First-principles data

crystal  symmetry  case  functional  remark  result  measured
MgCdSe2  No. 122  -  PBEsol  -  volume per atom 27.1 Å³/atom  -
InGaBAs3  No. 156  -  LDA  doubtful: it includes the strain energy of another functional's geometry  ΔH_f 0.07 eV per atom  -
corundum-type In2O3  No. 167  (0001) surface plane, 4.9 Å film  LDA  -  E_vac − E_CBM 5.04 eV  In2O3 (Ia-3): electron affinity = 4.45 eV
SrPbZrHfO6  I-4  -  optB88-vdW  doubtful  directionally averaged hole effective mass (harmonic mean) 1.775 m₀  -
LiI  Fm-3m  (110) surface, 4.2 Å film  LAK  doubtful: it includes the strain energy of another functional's geometry  surface energy per unit area 0.14 J m⁻²  -
VHfS4  No. 10  -  PBE  -  magnetic moment 0.17 μ_B/atom  -
SrBiSbO6  No. 149  (11-20) surface plane, 8.2 Å film  HSE06@PBE  -  calculated bandgap energy 2.59 eV  -
GaBAsSb  No. 160  Vac_As (q = 0), 28-atom cell  PBEsol  -  maximum change in position of a host atom 0.540 angstrom  -